Simulation summary

At the SevenNet-0 (machine-learned potential) level, ordered K1.5Na0.5Te in P-4m2, tetragonal shows a formation enthalpy of -1.02 eV/atom.
At the LDA level, BeZnGe2Bi4 in I-4, tetragonal shows an electronic DOS in a window of about ±0.2 eV centered on the Fermi energy of 0.112 states/eV per atom.
At the r²SCAN level, ordered CdSe0.5Te0.5 in I-42d, tetragonal shows a cell volume per atom of 31.9 A^3/atom.
At the r²SCAN level, ordered Zr1.5Ti0.5BiSb in P3m1, trigonal shows a cell volume per atom of 24.9 A^3/atom.
According to PBEsol, HfZrLiZn in P4mm, tetragonal (remark: without LO-TO splitting) has an ω_max(Γ) of 427 cm^-1.
At the r²SCAN level, RuRhP in F-43m, cubic shows a formation enthalpy of -0.61 eV/atom.
According to HISS, TaPd2Pt in P4/mmm, tetragonal has a calculated bandgap of 0.00 eV.
At the PET-MAD-S 1.6 (machine-learned potential) level, CsRbWF6 in P3m1, trigonal shows a formation enthalpy of -2.83 eV/atom.
According to PET-OMat-S (machine-learned potential), TiRhZn in P4mm has a softest optical mode frequency at q = 0 (negative if unstable) of 89.90 cm^-1.
At the PBEsol level, Ti2AlN in R3m, rhombohedral shows an electrical resistivity at 300 K of 18.1 μΩ-cm. When Ti2AlN (P63/mmc) is measured, the resistivity is 25 μΩ cm (300 K, residual resistivity ratio 8.6).
At the PBEsol+SOC level, NbIrCo4 in F-43m, cubic shows a magnetization M of 0.94 μB/atom.
According to MACE-MPA-0 (machine-learned potential), Cu3C in P6322, hexagonal has a cell volume per atom of 11.2 A^3/atom.
At the PET-OMat-S (machine-learned potential) level, VMoN2 in P312 shows a formation enthalpy of -0.80 eV/atom.
According to LDA, ZnLaYAl in F-43m, cubic has an electronic DOS in a window of about ±0.2 eV centered on the Fermi energy of 0.915 states/eV per atom and a mean Fermi velocity ⟨v_F⟩ of 2.684 10⁵ m/s.
At the r²SCAN level, NbFe2 in I4/mmm, tetragonal shows an electronic DOS in a window of about ±0.2 eV centered on the Fermi energy of 0.566 states/eV per atom, a mean Fermi velocity ⟨v_F⟩ of 4.362 10⁵ m/s, a spin polarisation of the electronic states near the Fermi level of -4.12 % and a max. atomic spin moment m_s of 2.415 Bohr magnetons.
At the PBEsol level, Sc2HfTe4 in Cmmm, orthorhombic shows an electronic DOS in a window of about ±0.2 eV centered on the Fermi energy of 0.566 states/eV per atom.
At the PBEsol level, Rb2GeF4Br2 in I4/mmm, tetragonal (+2.25% biaxial strain in the (100) plane) shows a ΔE vs. the undeformed cell of 2.201 meV per atom and an average in-plane normal stress (+ tensile, − compressive) of 0.611 GPa.
At the MACE-MPA-0 (machine-learned potential) level, NiAs-type IrSb (+3.6% uniaxial strain along [1-100]) shows a ΔE vs. the undeformed cell of 12.56 meV per atom and a stress along the uniaxial loading direction (positive for tension) of 5.628 GPa.
According to r²SCAN, ordered Mg0.2Cd0.2Zn0.6S in R3m, rhombohedral (remark: without LO-TO splitting) has an ω_max(Γ) of 395 cm^-1.
According to PET-MAD-S 1.6 (machine-learned potential), Hf4AlPC2 in P-6m2 has a formation enthalpy of -1.04 eV/atom.
According to PET-OMat-S (machine-learned potential), inverse Heusler Mn2FeGa in F-43m, cubic (-3% biaxial strain in the (001) plane) has a cell volume per atom of 11.8 A^3/atom.
At the HSE06 level, RbCN in Pmmn shows a calculated bandgap of 6.92 eV.
According to HISS, AgAl3 in C2/c, monoclinic (on the lattice of CuAl3) has a calculated bandgap of 0.00 eV.
According to r²SCAN, Sc2CuAgSe4 in Cm, monoclinic (at 3 GPa) has a distance from selenium to the furthest atom in its first coordination sphere of 2.786 Å and a change in cell volume of -4.897 %.